Calculations on a vanadium-on-hafnium substitution in Na<sub>3</sub>LiHf<sub>2</sub>S<sub>6</sub> [C2/m, No. 12] with the study of a defect (r2SCAN, against HSE06's band edges) yield a defect's formation energy in mid-gap, under the growth that favours it of 0.45 eV.
With the study of a defect (r2SCAN, against HSE06's band edges), we obtain for N<sub>i</sub> in Sr<sub>6</sub>Si<sub>2</sub>O [P2<sub>1</sub>/c, No. 14] a defect's formation energy in mid-gap, under the growth that favours it of -0.74 eV and an interstitial's formation energy in mid-gap, from its element of -2.87 eV.
Calculations on Cu<sub>i</sub> in ilmenite-type zinc metatitanate with the study of a defect (r2SCAN, against HSE06's band edges) yield a defect's formation energy in mid-gap, under the growth that favours it of 1.95 eV and an interstitial's formation energy in mid-gap, from its element of 1.95 eV.
Calculations on Ag<sub>Zn</sub> in HgZn<sub>3</sub>S<sub>4</sub> [Pmn2<sub>1</sub>, No. 31] with the study of a defect (r2SCAN, against HSE06's band edges, with one trapped carrier's self-interaction removed) yield a defect's formation energy in mid-gap, under the growth that favours it of 0.38 eV.